Computed values

PBE gives a free-standing 2D crystal of BiSbS3 (isotropic in-plane strain of +6%) a theoretical E_gap of 0.38 eV.

PBE predicts that InAu3O2 (Pmma) has a crystallographic density Dx of 10.14 g/cc, a mean nearest-neighbour (NN) spacing of 2.115 angstrom, a cell parameter a of 7.673 angstrom, a b-axis length of 6.228 angstrom, a lattice constant c of 5.057 angstrom and a mean distance between the gold site and the 2 closest atoms of 2.069 angstrom.